Simulation summary

Compound, System, Theory, Remark, Electron affinity [eV]
SnGeS2, "Al substitutional on Sn (AlSn) in a sheet, dopant: Al, 25%", DFT (PBE), doubtful, 4.25
beta-PbF2, "(111) facet, 13.8 Å thick film", rSCAN, -, 2.34